{"formula": "La3SnTe2", "sg": "C2/c", "xc": "r²SCAN+rVV10", "ρ [g/cm³]": 6.34, "energy above the convex hull of competing phases [meV atom⁻¹]": -13, "energy of cohesion [eV atom⁻¹]": 5.13, "N(E_F) [per eV per atom]": 0.37}